Computed values

## (100) surface of silicon, initially bare with p(2×2) buckled dimers, after addition of 10.2 chlorine atoms per square nanometer, one impact of a neutral 5 eV H atom, incidence normal to the surface, impact site 0.1 Å from the uppermost Si atom, passing 1.85 Å from Cl sitting 1.0 Å above the top and 0.10 Å from Si sitting at the top, target at 0 K, taken at the strongest force on the projectile
r²SCAN molecular dynamics results
remark: one trajectory, not a mean
F_net on the projectile: 20.3 eV/Å
projectile distance to the closest silicon atom: 1.07 Å
projectile position along the inward surface normal, with the highest host atom as zero: -1.06 Å
projectile kinetic energy: 0.18 eV